* a-InZnO (In:Zn = 1:2), In atom (with a share of the trapped electrons; neighbours O at 2.16, 2.16, 2.16 and 2.25 Å; nearest metal Zn at 2.87 Å; 1.77 Å from the defect) at an O vacancy (charge 0; the missing O was bonded to 2 In and 2 Zn; nearest metals Zn at 1.7 Å, In at 1.8 Å, In at 2.1 Å, Zn at 2.9 Å and Zn at 3.5 Å): HSE06 on r2SCAN geometries (remark: such values missed their lab check, which had only other elements; a learned potential made the glass; it may ionize in a larger cell) ¹¹⁵In nuclear quadrupole coupling constant (C_Q) 167 MHz, η_Q 0.26
* GaAs (F-43m) at a substitutional Cd doping level of 8.1×10²⁰ cm⁻³ (Ga-site dopant fraction x = 3.7%), periodically doped with neutral impurities, r2SCAN cell parameters from before doping, excluding SOC: TASK on r2SCAN geometries (remark: not checked against measurements) depth of E_F below the valence-band edge for rigid undoped-host bands with the same hole count 0.263 eV, rigid-band density of states at the Fermi level of the undoped host at the same hole concentration 4.9e+21 per eV per cm³
* δ-Al3Ni2: r2SCAN + Boltzmann transport (remark: this method missed its lab check) electron-phonon resistivity at 295 K along [100] 4.39 uOhm cm, phonon-limited electrical resistivity along c at 295 K 6.38 uOhm cm, phonon-limited electrical resistivity at 295 K, averaged over directions 4.89 uOhm cm
* N-covered Ir(111) at a coverage of 11.8 N atoms/nm², starting from the clean surface, reaction 1/2 N2(g) → N(surface), surface unit cell of 0.76 nm²: rev-vdW-DF2//r2SCAN+rVV10 (remark: r2SCAN+rVV10 missed its lab check) mean energy change of the reaction on going from zero to this coverage 0.53 eV, average reaction energy from 7.9 per nm² to this coverage 1.23 eV
* electron-induced heterolytic cleavage PH(CF3) → P(CF3)⁺ + H⁻ with isomerization of the cation in the gas phase: CCSD(T)//ωB97X-D3(BJ) (remark: not checked against measurements) 0 K thermochemical threshold energy 10.83 eV
* zinc blende BP (F-43m), F_P defect, neutral, F relaxed off-center, defect concentration 1 × 10²⁰ cm⁻³: r2SCAN + T-matrix and Boltzmann transport (remark: this method missed its lab check) average mass-only phonon-defect scattering rate at 1.5 THz 0.0050 ns⁻¹, average mass-only phonon-defect scattering rate at 2 THz 0.016 ns⁻¹, average mass-only phonon-defect scattering rate at 3 THz 0.083 ns⁻¹, average mass-only phonon-defect scattering rate at 4 THz 0.28 ns⁻¹, average mass-only phonon-defect scattering rate at 6 THz 1.8 ns⁻¹, average mass-only phonon-defect scattering rate at 8 THz 8.9 ns⁻¹
* amorphous HfO2 with 6.7 OH/nm², reaction Hf(NMe2)4 → HfC8H24N4(H)* (in which the surface's O-H bond parts, with what it took from the surface in brackets; Hf(NMe2)4 = tetrakis(dimethylamido)hafnium) at a full inhibitor layer of hexanethiol (bound by HexSH + OH* → C6H13S* + H2O; 4.2 per nm²), 1.19 nm² surface unit cell: HSE06-D3(BJ)//r2SCAN+rVV10 (remark: not checked against measurements; one patch of a glass that a learned potential made) apparent barrier (transition state vs. separated reactants) 1.11 eV, ΔE‡ (from the adsorbed state) 1.84 eV, transition-state destabilization by the inhibitor (positive if raised), inhibited minus uninhibited surface at their respective best sites 3.58 eV
* diamond cubic Si (Fd-3m), nearest-neighbor Au_Si–N_Si pair, charge +1, Cs symmetry, local vibrational mode: the highest of 2: DFT-r2SCAN change in harmonic vibrational frequency on ¹⁵N labelling of the ¹⁴N atom of the defect -16.8 cm-1
* α-cristobalite SiO2(101) terminated by 4.9 non-geminal single silanol groups per nm², reaction O-Ru(C5H5)* + N2H4 → O-Ru(NHNH2)* + CpH (co-reactant's ligand exchange; following O-H* + RuCp2 → O-Ru(C5H5)* + CpH; the grafted Ru is bonded to one O and one OH of the surface), surface cell area 1.63 nm²: ωB97M-V//r2SCAN+rVV10 (remark: r2SCAN+rVV10 missed its lab check on barriers; a spin crossing wasn't calculated) transition-state energy relative to the adsorbed state 1.69 eV, apparent activation energy (TS relative to the separated reactants) 0.20 eV, reverse barrier relative to an intermediate state 0.48 eV, overall energy barrier including desorption (largest rise from any state to a later one) 4.27 eV
* an isolated pair of neutral Mo and Tl atoms, lowest electronic state found, relative to the separate atoms: scalar-relativistic CCSD(T) (remark: not checked against measurements; lacks spin-orbit coupling, which matters here) interatomic potential at 1.1 Å 184.0 eV, interatomic potential at 1.2 Å 122.1 eV, interatomic potential at 1.3 Å 82.49 eV, interatomic potential at 1.4 Å 56.31 eV, interatomic potential at 1.5 Å 38.22 eV, interatomic potential at 1.6 Å 25.61 eV
* splitting of a free BOI molecule into neutral BO and I fragments: ωB97M-V//ωB97X-D3(BJ) (remark: not checked against measurements) ΔE_diss(0 K) 3.63 eV
* a-InZnO (In:Zn = 1:1), In atom (neighbours O at 2.07, 2.11, 2.12, 2.18 and 2.52 Å; nearest metal In at 3.10 Å; 2.43 Å from the defect) at an O vacancy (charge +1; the missing O was bonded to 4 In; nearest metals In at 2.1 Å, In at 2.3 Å, In at 2.4 Å, In at 2.4 Å and Zn at 3.3 Å): LAK on r2SCAN geometries (remark: not checked against measurements; a learned potential made the glass; it may ionize in a larger cell; the isotropic part lacks core polarization; this form is never the stable one in HSE06) isotropic hyperfine constant A_iso of ¹¹⁵In 169 MHz, smallest-magnitude principal value of the ¹¹⁵In hyperfine tensor 164 MHz, ¹¹⁵In hyperfine coupling tensor principal component (intermediate in magnitude) 165 MHz, principal value of A(¹¹⁵In) with the largest magnitude 177 MHz
* gas-phase reaction GaH2Ph → GaH2 + Ph: ωB97M-V//PBE0-D3(BJ) (remark: not checked against measurements) bond dissociation enthalpy, ΔH_298 364.7 kJ/mol, ΔG_r at 298 K and 1 bar 315 kJ/mol, ΔG_r at 500 K and 1 bar 281 kJ/mol, ΔG_r at 700 K and 1 bar 248 kJ/mol
* diffusion of the Si self-interstitial along the coincidence interface of tetragonal MoSi2(110) with N-terminated wurtzite AlN(000-1), surface cell ratio 4:9, misorientation 0.1°, ε1 = -2.8% and ε2 = -3.1% in AlN: DFT-PBEsol (remark: the same calculation in r2SCAN missed its lab check; an idealized interface) diffusion barrier along [-111] 1.34 eV, E_m in the plane, perpendicular to [-111] 1.34 eV, lowest-direction migration energy relative to bulk 0.92 eV, migration barrier in the easiest direction minus the bulk's, plus the segregation energy -4.45 eV
* tetragonal (P42/nmc) Hf0.25Zr0.75O2 with Sc on 6.25% of the cation sites and compensating vacancies on 1.56% of the O sites, stress-free, one quasi-random Zr23Hf7Sc2O63 cell: DFT (LDA) (remark: not checked against measurements) average ion-clamped dielectric constant ε_∞ 5.47
* amorphous Ta2O5 with OH (rearranged, 4.7 HF adsorbed per nm²), removal of one surface atom as TaF5(g), surface unit cell of 1.27 nm²: RPBE//r2SCAN+rVV10 (remark: not checked against measurements; a rebuilt layer, which a real surface needn't reach; an upper bound; one patch of a glass that a learned potential made) E_removal (easiest site found, any ligands from the surface) 2.83 eV